cubic Y$_3$Co$_3$Fe$_2$O$_{12}$ [#230] was studied in r²SCAN+U, where its energy of formation equals -2.37 eV per atom.

Within r²SCAN+U, orthorhombic Sr$_3$CrO$_5$ [#47] (remark: the magnetic order is undecided) is found to have a net moment of 0.00 μB per atom.

Within DFT-PBE, hexagonal LiY$_5$Sn$_3$ [#193] is found to have a volume of 26.8 Å³ per atom.

Within DFT-r2SCAN, LuAg2 [I4/mmm] is found to have a net moment of 0.00 μB per atom.

orthorhombic Cs$_2$TlCuF$_6$ [#65] was studied in DFT-r2SCAN, where its density equals 5.86 g/cm³, its energy above competing phases equals -2 meV/atom and its cohesive energy equals 3.66 eV/atom.

Experimentally, BaB2O4 (phase not stated) has a shear modulus of 11 GPa and a Young's modulus of 30 GPa. monoclinic barium borate [#15] was studied in r²SCAN+rVV10, where its shear modulus equals 28 GPa and its Young's modulus equals 74 GPa.

Within DFT-r2SCAN, cubic NpIr$_2$ [#227] is found to have an energy of formation of -0.72 eV per atom.

K2NiF4-type barium orthoplumbate was studied in r²SCANh, where its net moment equals 0.00 μB per atom.

Ge5Sb2Te5 [Pm] was studied in r²SCAN+D4, where its energy of formation equals -0.02 eV per atom.

Within r²SCAN+D4, triclinic SbPO$_2$F$_4$ [#2] is found to have a calculated least direct gap of 5.15 eV.

antiperovskite Pr$_3$InN [#221] was studied in DFT-PBE, where its density equals 6.93 g/cm³ and its states at Fermi level equals 0.40 per eV per atom.

In the lab, MoTe2 (P63/mmc) shows a band gap of 1.04 eV (unstrained, layered flake in photodetector). Within DFT-HSE06, 3R-molybdenum ditelluride [#160] is found to have a calculated band gap of 1.24 eV.

When GeS2 (phase not stated) is measured, the formation enthalpy is -125.4 kJ/mol, or -0.4332 eV/atom (298 K). germanium(IV) sulfide-II was studied in r²SCAN+rVV10, where its energy of formation equals -0.40 eV per atom.

Within DFT-PBE, Hf4V2O11 [C2/m] is found to have a largest atomic moment of 1.42 μB, a magnetisation of 0.00 T and a lead of parallel spins over the best other order of -3 meV per magnetic atom.

Within DFT-r2SCAN, monoclinic Cs$_2$SnSe$_3$ [#12] is found to have a net moment of 0.00 μB per atom.

cubic KNiCrF$_6$ [#216] (transition: Curie) was studied in r²SCAN+U fit to orders, Monte Carlo, where its Curie temperature by the fit to orders equals 101 K.

Within DFT-r2SCAN, Na5AuAs2 [P63/mmc] is found to have a volume of 24.8 Å³ per atom.

As measured, MnV2O4 (cubic spinel, Fd-3m) has a density of 4.76 g/cm³ (pycnometry). MnV2O4 [I41/a] was studied in r²SCAN+U, where its density equals 4.72 g/cm³ and its energy above competing phases equals -64 meV/atom.

Within DFT-PBEsol, hexagonal Be$_2$TcN$_3$ [#194] is found to have a mean linear thermal expansion at 300 K in the full quasi-harmonic approximation by PBEsol of 4.4 10⁻⁶/K and a share of the other modes' expansion at 300 K that stiffening modes cancel, by PBEsol of 0.0 %.

rhombohedral Ni$_3$(TeO$_3$)$_2$Br$_2$ [#166] was studied in r²SCAN+rVV10, where its largest atomic moment equals 1.57 μB, its magnetisation equals 0.00 T and its lead of parallel spins over the best other order equals -14 meV per magnetic atom.

Within DFT-r2SCAN, Ni(CN)Cl [Cmce] is found to have a volume of 15.8 Å³ per atom.

MnPdTe [P4/nmm] was studied in r²SCAN+rVV10, where its volume equals 19.5 Å³ per atom.

Within r²SCAN+rVV10, MoOCl4 [P-1] is found to have a density of 2.96 g/cm³, an energy above competing phases of 7 meV/atom and a cohesive energy of 3.65 eV/atom.

Within DFT-r2SCAN, cubic LaIrSi [#198] is found to have a net moment of 0.00 μB per atom.

Within r²SCAN+rVV10, tetragonal Cs$_2$TcI$_4$Cl$_2$ [#139] is found to have a density of 4.59 g/cm³, an energy above competing phases of 23 meV/atom and a cohesive energy of 3.09 eV/atom.

orthorhombic Ba$_3$ThSe$_7$ [#44] was studied in DFT-r2SCAN, where its volume equals 32.2 Å³ per atom.

Within DFT-PBE, orthorhombic SrNi$_3$Rh$_2$Sb$_3$ [#63] is found to have a volume of 19.3 Å³ per atom.

Within DFT-r2SCAN, cubic LiEu$_2$In [#225] is found to have a density of 5.72 g/cm³, a cohesive energy of 2.42 eV/atom and a states at Fermi level of 0.886 per eV per atom.

tetragonal BeThF$_6$ [#82] was studied in DFT-HSE06, where its calculated least direct gap equals 9.10 eV.

Within r²SCAN+U, LiVO(PO4) [Cmme] is found to have a density of 3.21 g/cm³.

cubic HgPd$_3$S$_4$ [#223] was studied in DFT-r2SCAN, where its bulk modulus equals 112 GPa.

orthorhombic Cs$_2$Cr$_3$P$_3$ [#38] was studied in r²SCAN+rVV10, where its net moment equals 0.31 μB per atom.